Calculated properties

compound & system & theory & remark & result \\
\hline
amorphous InGaZnO$_{4}$ (a-InGaZnO$_{4}$) & Zn atom (bonded to 4 O; 3.39 Å from the defect) at an O vacancy with one H 2.3 Å away (charge +1; as H on metal; the missing O was bonded to 1 In, 1 Ga and 2 Zn; the metals nearest to the vacant site are Ga at 2.0 Å, Zn at 2.2 Å, Zn at 2.4 Å, In at 3.0 Å and Ga at 3.1 Å) & HSE06 on r2SCAN geometries & such values missed their lab check; a learned potential made the glass; the sign means little, as η is near 1 & ⁶⁷Zn quadrupolar coupling constant C_Q 28.2 MHz \\
hydroxylated monoclinic HfO2(-111), with 2.3 terminal OH and 2.3 bridging OH per nm² & surface O atom (bonded to 3 Hf, and to Ge of the adsorbate; 1.3 Å below the adsorbate-free surface's top heavy atom) beside reacted GeCl4 (split into Cl3Ge (on Hf and O) and Cl (on Hf)), coverage 0.76 per nm² & r2SCAN on r2SCAN+rVV10 geometries & other products may be lower & Bader charge on O in the ground state -1.34 e; atoms-in-molecules (AIM) charge on O with the core vacancy present and its charge counted -0.83 e \\
hydroxylated α-cristobalite SiO$_{2}$(101) (single silanols, 4.9 OH/nm²) & band of the symmetric N-H stretch of NH2 bonded to Hf (one mode per cell) at the reacting site after the step O-HfBr3* + NH3 → O-HfBr2(NH2)* + HBr (earlier: HfBr4 binds at O-H and loses Br as HBr), cell area 1.6 nm² & DFT (PBEsol) & not checked against measurements; another conformer than in r2SCAN+rVV10; the product may have lower forms & out-of-plane IR intensity per cell 1.0 km/mol \\
SiH$_{3}$I* → SiH$_{2}$I* + H* on the Ni/Si-terminated NiSi(010) surface (lattice parameters b < a < c) & - & RPBE//rev-vdW-DF2 & not checked against measurements & Δ$_{r}$E for separately adsorbed species -0.52 eV \\